First-principles data

transition-state theory on HSE06-D3(BJ)//r²SCAN+rVV10 run on clean Si(001)-2×1 with rebonded SB steps, reaction AsH3(g) → AsH2* + H* (dissociative adsorption) at two neighbouring rebonded atoms at a step's foot (bare Si and bare Si), 4.73 nm² cell (remark: r2SCAN+rVV10 missed its lab check on barriers; the steps were kept buckled, though a level form with spins is lower in some methods) finished: log10 of the rate of crossing the barrier in s⁻¹ (from the gas at 1 Torr, per free site, 800 °C) = 4.5, log10 of the rate of crossing the barrier in s⁻¹ (from the gas at 1 Torr, per free site, 1000 °C) = 4.3, log10 of the rate constant of crossing the barrier in s⁻¹ (from the adsorbed state, 400 °C) = 11.6, log10 of the rate constant of crossing the barrier in s⁻¹ (from the adsorbed state, 600 °C) = 11.7, log10 of the rate constant of crossing the barrier in s⁻¹ (from the adsorbed state, 800 °C) = 11.8, log10 of the rate constant of crossing the barrier in s⁻¹ (from the adsorbed state, 1000 °C) = 11.9
transition-state theory on RPBE//r²SCAN+rVV10 run on a-SiO2 with a surface Si-CH3 concentration of 4.1 × 10¹⁴ cm⁻², etch step (*O)3Si(CH3) + H2O(g) → (*O)3Si(OH) + CH4(g) (H2O replacing CH3), Si site with initial Si-O bond lengths of 1.62, 1.64 and 1.67 Å and Si-C of 1.85 Å, cleavage of the 1.85 Å bond, 1.45 nm² surface cell (remark: r2SCAN+rVV10 missed its lab check on barriers; may include the release of crowding strain; one patch of a glass that a learned potential made; one site of one small amorphous model) finished: log10 of the rate of crossing the barrier in s⁻¹ (from the gas at 1 Torr, per free site, 25 °C) = -32.9, log10 of the rate of crossing the barrier in s⁻¹ (from the gas at 1 Torr, per free site, 250 °C) = -18.0, log10 of the rate of crossing the barrier in s⁻¹ (from the gas at 1 Torr, per free site, 600 °C) = -9.9